Computed values

1. monoclinic Cd5S3Te2 (Cm), N_S (site 3 of 3), 1 in 9: r²SCAN unit cell dimension a 14.26 Å, b 4.239 Å, c-axis lattice parameter 10.62 Å, doped-site bond distance d_avg, averaged over the 4 nearest neighbours 2.168 Å, atomic volume change ΔΩ/Ω0 -3.038 %
2. orthorhombic Sn2Ge3C (Imm2): r²SCAN unit cell dimension a 3.931 Å, b 11.90 Å, c-axis lattice parameter 5.685 Å, ρ_calc 5.836 g/cm³, mean distance to the closest neighbouring atom 2.236 Å, smallest interatomic separation 1.989 Å
3. Zr5C4N (Immm): r²SCAN unit cell dimension a 3.317 Å, b 4.681 Å, c-axis lattice parameter 16.59 Å, ρ_calc 6.681 g/cm³, mean distance to the closest neighbouring atom 2.325 Å, smallest interatomic separation 2.309 Å
4. rhombohedral Mn2HfSnO6 (R3), In_Mn (6-fold site), 1 in 8: r²SCAN unit cell dimension a 5.405 Å, c-axis lattice parameter 14.27 Å, doped-site bond distance d_avg, averaged over the 6 nearest neighbours 2.291 Å, atomic volume change ΔΩ/Ω0 1.582 %
5. monoclinic BeSb2 (C2/c), Pb_Sb (site 4 of 5), 2.08% Pb: r²SCAN unit cell dimension a 11.91 Å, b 11.93 Å, c-axis lattice parameter 9.331 Å, doped-site bond distance d_avg, averaged over the 2 nearest neighbours 2.455 Å, atomic volume change ΔΩ/Ω0 0.099 %
6. rhombohedral SnZrBr6 (R-3): r²SCAN unit cell dimension a 6.906 Å, c-axis lattice parameter 19.04 Å, ρ_calc 4.367 g/cm³, mean distance to the closest neighbouring atom 2.682 Å, smallest interatomic separation 2.639 Å
7. tetragonal CrFe2Ni5 (I4/mmm): GGA-PBEsol (remark: doubtful) unit cell dimension a 4.925 Å, c-axis lattice parameter 7.087 Å
8. orthorhombic Sr4FeSbO8 (Cmmm), As_O (next to 1 Fe), 1 in 16: r²SCAN (remark: not the ground state) unit cell dimension a 5.645 Å, b 12.96 Å, c-axis lattice parameter 5.654 Å, ⟨dNN⟩ at the dopant site 2.323 Å, atomic volume change ΔΩ/Ω0 4.723 %
9. trigonal TiPtTe4 (P-3m1), Sb_Pt, 1 in 4: r2SCAN+D3(BJ) unit cell dimension a 3.921 Å, c-axis lattice parameter 12.49 Å, doped-site bond distance d_avg, averaged over the 6 nearest neighbours 2.891 Å, atomic volume change ΔΩ/Ω0 4.604 %
10. rhombohedral TaS2 (tantalum disulphide) (R-3m): rVV10 unit cell dimension a 3.405 Å, c-axis lattice parameter 36.19 Å; vs experiment: a = 3.32 Å (γ, C19 type, X-ray diffraction)
11. B8N3P4As (Pmm2), Zn substituting for B (site 1 of 6), 12.5% Zn: r²SCAN unit cell dimension a 2.983 Å, b 6.319 Å, c-axis lattice parameter 8.618 Å, doped-site bond distance d_avg, averaged over the 2 nearest neighbours 1.969 Å, atomic volume change ΔΩ/Ω0 5.552 %
12. cubic Cs2TlMnCl6 (Fm-3m): GGA-PBEsol unit cell dimension a 10.56 Å, ρ_calc 4.158 g/cm³, mean distance to the closest neighbouring atom 2.701 Å, smallest interatomic separation 2.373 Å